First-principles data

Crystal  Symmetry  System  Method  Remark  Result
tetragonal platinum palladium nickel silicide PtPd$_{2}$NiSi$_{4}$  #99  -2.4% biaxial strain in the (001) plane  DFT-LDA  -  N(E) within ~0.4 eV of E$_{F}$ 0.255 states/eV per atom
Hf5ZrC6  C2/m  -  GGA-PBEsol  -  N(E) within ~0.4 eV of E$_{F}$ 0.147 states/eV per atom
B2CTe  R3m  As substituting for Te, 14.3% As  DFT-LDA  -  N(E) within ~0.4 eV of E$_{F}$ 0.172 states/eV per atom
Ta2NbCN2  P3m1  -  AM05  -  N(E) within ~0.4 eV of E$_{F}$ 0.390 states/eV per atom
La2Pd4AsP3  Amm2  -  GGA-PBE  -  N(E) within ~0.4 eV of E$_{F}$ 0.311 states/eV per atom
D023 zirconium trialuminide  -  -  AM05  doubtful  N(E) within ~0.4 eV of E$_{F}$ 0.257 states/eV per atom
monoclinic Al$_{3}$Mo$_{3}$SiGe$_{2}$  #5  -  r2SCAN meta-GGA  -  N(E) within ~0.4 eV of E$_{F}$ 0.441 states/eV per atom; E$_{mix}$ (ref. MoAlGe and MoAlSi, both P3212) 2.879 meV/atom
trigonal WTaS$_{3}$Se  #156  -  GGA-PBE  doubtful  N(E) within ~0.4 eV of E$_{F}$ 0.338 states/eV per atom
MoRe3S4Te4  R3m  neutral Te vacancy (next to 3 Re), 24-atom cell  GGA-PBEsol  doubtful  N(E) within ~0.4 eV of E$_{F}$ 0.332 states/eV per atom
PtCu  P3m1  Co substituting for Cu (site 2 of 3), 16.7% Co  GGA-PBEsol  -  N(E) within ~0.4 eV of E$_{F}$ 0.720 states/eV per atom; spin polarization near the Fermi level -22.02 %; total spin moment per cell 2.142 μB; maximum local spin moment 1.785 μB
trigonal PtZrSSe$_{3}$  #156  neutral S antisite on the Se site (SSe) (site 2 of 3), 24-atom host supercell  rev-vdW-DF2  -  N(E) within ~0.4 eV of E$_{F}$ 0.145 states/eV per atom
Al3B5As8  Cm  -  r2SCAN meta-GGA  -  N(E) within ~0.4 eV of E$_{F}$ 0.064 states/eV per atom
orthorhombic Pd$_{2}$GeSi  #31  Sb incorporated on the Ge sublattice (SbGe), 25% Sb-doped, at a (010) biaxial strain of -3% (ordered structure's axes)  GGA-PBEsol  -  N(E) within ~0.4 eV of E$_{F}$ 0.288 states/eV per atom
tetragonal Ru-Ni-Ag-Al compound RuNiAgAl$_{2}$  #107  Pd incorporated on the Ru sublattice (PdRu), substitution level 1/5  GGA-PBE  -  N(E) within ~0.4 eV of E$_{F}$ 0.419 states/eV per atom
orthorhombic Mg-In-Sn compound Mg$_{2}$InSn  #65  -  revPBE+D3(BJ)  doubtful: the k-mesh, or the interpolation on it, may be too coarse  N(E) within ~0.4 eV of E$_{F}$ 0.386 states/eV per atom
tetragonal WSi2  I4/mmm  neutral O interstitial, 27-atom cell  GGA-PBEsol  -  N(E) within ~0.4 eV of E$_{F}$ 0.196 states/eV per atom
monoclinic C$_{3}$GeSi$_{6}$  #8  -  GGA-PBEsol  doubtful  N(E) within ~0.4 eV of E$_{F}$ 0.180 states/eV per atom
trigonal MoTiS$_{2}$Se$_{2}$  #156  neutral Mo self-interstitial (Mo$_\text{i}$), 24-atom host supercell  DFT-LDA  -  N(E) within ~0.4 eV of E$_{F}$ 0.520 states/eV per atom
trigonal Zr$_{2}$Hf$_{3}$S$_{5}$Te$_{5}$  #156  -  DFT-LDA  -  N(E) within ~0.4 eV of E$_{F}$ 0.268 states/eV per atom
CsOs2O6  I41/amd  C substituting for O, 1 in 24  GGA-PBE  doubtful: the average over energy may be far from the value at the Fermi level itself, and can even change the other way  N(E) within ~0.4 eV of E$_{F}$ 0.540 states/eV per atom
HfPt2Se6  P-3m1  neutral Pt vacancy, 36-atom cell  PBE+D3(BJ)  -  N(E) within ~0.4 eV of E$_{F}$ 0.246 states/eV per atom
trigonal titanium molybdenum carbide TiMoC  #156  -  vdW-DF  -  N(E) within ~0.4 eV of E$_{F}$ 0.607 states/eV per atom
1T-tantalum diselenide  #164  Al incorporated on the Ta sublattice (AlTa), 11.1% Al-doped, under -3% (0001) epitaxial strain  PBE+D3(BJ)  -  N(E) within ~0.4 eV of E$_{F}$ 0.476 states/eV per atom
monoclinic Cu-Al compound Cu$_{5}$Al$_{3}$  #12  Fe incorporated on the Cu sublattice (FeCu) (next to 2 Al and 10 Cu), substitution level 1/15  RPBE  -  N(E) within ~0.4 eV of E$_{F}$ 0.363 states/eV per atom; spin polarization near the Fermi level -17.27 %; total spin moment per cell 2.453 μB; maximum local spin moment 2.326 μB
rhombohedral Al-Cu compound AlCu  #166  neutral interstitial C (C$_\text{i}$), 32-atom host supercell  GGA-PBEsol  -  N(E) within ~0.4 eV of E$_{F}$ 0.321 states/eV per atom
hexagonal sodium platinum boride NaPt$_{3}$B  #191  Ga incorporated on the Pt sublattice (GaPt), substitution level 1/18  r2SCAN meta-GGA  -  N(E) within ~0.4 eV of E$_{F}$ 0.244 states/eV per atom
orthorhombic scandium titanium nitride ScTi$_{3}$N$_{4}$  #65  -  GGA-PBEsol  -  N(E) within ~0.4 eV of E$_{F}$ 0.368 states/eV per atom
SnHfS$_{2}$Se$_{2}$  -  Sb incorporated on the Sn sublattice (SbSn) in a sheet, with 16.7% antimony  rev-vdW-DF2  doubtful  N(E) within ~0.4 eV of E$_{F}$ 0.178 states/eV per atom
R8 germanium  -  substitutional Si (SiGe) (site 1 of 2), substitution level 1/32  GGA-PBE  -  N(E) within ~0.4 eV of E$_{F}$ 0.167 states/eV per atom
cubic antiperovskite AuCa$_{3}$N  -  -  r2SCAN+D3(BJ)  -  N(E) within ~0.4 eV of E$_{F}$ 0.491 states/eV per atom
hexagonal niobium tungsten selenide NbWSe$_{4}$  #187  neutral Nb vacancy (VNb), 24-atom host supercell  GFN1-xTB (tight binding)  -  N(E) within ~0.4 eV of E$_{F}$ 0.579 states/eV per atom
hexagonal ZrSSe  #186  P incorporated on the S sublattice (PS), substitution level 1/8  r2SCAN+D3(BJ)  doubtful  N(E) within ~0.4 eV of E$_{F}$ 0.243 states/eV per atom